Within G0W0 from r2SCAN, SmMg2H7 (space group P41212) (remark: 4f levels left out) is found to have a calculated minimum direct G0W0 band gap without excitonic effects of 4.39 eV.
Within G0W0 from r2SCAN, sinoite (disilicon dinitride oxide) is found to have a calculated minimum direct G0W0 band gap without excitonic effects of 7.71 eV.